Simulation summary

Calculations on arsenic at an interstitial site in ferroelectric LiTaO3 (R3c) with r2SCAN with HSE06 band edges (remark: a lower state may be missing; an unsure finite-size correction; the host's gap is unsure; the guest may have taken a host atom's site) yield a transition level above valence band (+5/+3) of 2.62 eV and a transition level below conduction band (+5/+3) of 2.81 eV.
Calculations on interstitial B in monoclinic ZrO2 (P21/c) with DD-RSH-CAM (remark: a lower state may be missing; this method missed its lab check) yield a transition level above valence band (+3/+1) of 4.75 eV, a transition level below conduction band (+3/+1) of 1.54 eV, a transition level above valence band (+1/-1) of 5.52 eV and a transition level below conduction band (+1/-1) of 0.77 eV.